We ran AMSET (r2SCAN's bands fitted to HSE06's, with spin-orbit coupling) on Cd1 O2 Sr1 (space group #166) (temperature: 600, bands: hse06, carriers: holes, doping: 21) and found that its Seebeck coefficient with 10²¹ holes per cm³ at 600 K by AMSET is 260 μV/K, its peak power factor with holes at 600 K by AMSET is 88.7 μW/(cm K²), its peak power factor with holes at 600 K by AMSET along the best axis is 94.0 μW/(cm K²), its ratio of the best axis's peak power factor with holes at 600 K by AMSET to the worst axis's at that doping is 1.2 and its peak figure of merit with holes at 600 K for an assumed lattice is 2.41.